tetragonal Aurivillius-phase BaBi4Ti4O15 / r2SCAN / minimum Ti–O interatomic distance 1.77 angstrom / minimum Bi–O interatomic distance 2.30 angstrom / minimum Ba–O interatomic distance 2.73 angstrom
HfZrP2 in P-6m2 / r2SCAN / rigidity modulus 88.0 GPa / modulus of elasticity 220 GPa / negative ratio of transverse to axial strain 0.25 / ρ 7.51 g/cm3 / bulk modulus (K) 147 GPa / universal anisotropy factor AU 0.61